Simulation summary

r2SCAN predicts that CaZrSe3 (space group Pnma) has a calculated minimum direct band gap of 1.09 eV.

HSE06 gives HfAs<sub>2</sub>O<sub>7</sub> (space group R-3, rhombohedral) a volume per atom of 17.4 Å³/atom.

PBE predicts that CsAuS (space group Cmcm, orthorhombic) has an E<sub>form</sub> of -0.81 eV atom⁻¹.

r²SCAN+rVV10 predicts that Rb<sub>6</sub>SnI<sub>10</sub> (space group P-31c, trigonal) has a net magnetization of 0.00 Bohr magnetons per atom.

r²SCAN+rVV10 gives Cs<sub>2</sub>KAu<sub>3</sub>Bi<sub>2</sub> (space group R3m, rhombohedral) a B<sub>0</sub> of 19 GPa.

r²SCAN+U gives CdMnOF2 (space group P-1) a net magnetization of 0.00 Bohr magnetons per atom.

r²SCAN+rVV10 gives TlBr<sub>2</sub> (space group I4<sub>1</sub>/a, tetragonal) a net magnetization of 0.00 Bohr magnetons per atom.

r²SCAN+D4 predicts that N<sub>2</sub>S<sub>7</sub>O<sub>5</sub> (space group P1, triclinic) has a net magnetization of 0.00 Bohr magnetons per atom.

r²SCAN+rVV10 gives MnSnO<sub>3</sub>(OH) (space group Pc, monoclinic) an E<sub>form</sub> of -1.78 eV atom⁻¹.

PBE predicts that Li<sub>5</sub>Cr<sub>2</sub>As<sub>4</sub> (space group I-4, tetragonal) has a largest atomic magnetic moment of 2.60 μ_B, a saturation magnetisation μ_0M_s of 0.28 T, a modulus of the electron spin polarization P(E<sub>F</sub>) of 100 % and an energy advantage of parallel spin alignment over the best alternative arrangement of 96 meV per magnetic atom.

r²SCAN+U gives Ca<sub>2</sub>FeTaO<sub>6</sub> (space group R3, rhombohedral) a largest atomic magnetic moment of 3.99 μ_B, a saturation magnetisation μ_0M_s of 0.00 T and an energy advantage of parallel spin alignment over the best alternative arrangement of -17 meV per magnetic atom.

r2SCAN gives Rb<sub>2</sub>Li<sub>3</sub>GaO<sub>4</sub> (space group Ibam, orthorhombic) a mass density of 4.00 g/cm^3, an energy relative to competing phases of -33 meV/atom and an E<sub>coh</sub> of 3.98 eV atom⁻¹.

r²SCAN0 gives KTaF<sub>6</sub> (space group R-3, rhombohedral) a calculated minimum direct band gap of 9.99 eV, a mass density of 4.65 g/cm^3 and an energy relative to competing phases of -38 meV/atom.

r2SCAN gives Sr<sub>2</sub>H<sub>3</sub>I (space group P-3m1, trigonal) a net magnetization of 0.00 Bohr magnetons per atom.

r²SCAN+U gives KBaMnO3 (space group P21/m) a volume per atom of 18.0 Å³/atom.

r2SCAN gives BaAl<sub>2</sub>O(BO<sub>3</sub>)<sub>2</sub> (space group Cm, monoclinic) a B<sub>0</sub> of 53 GPa.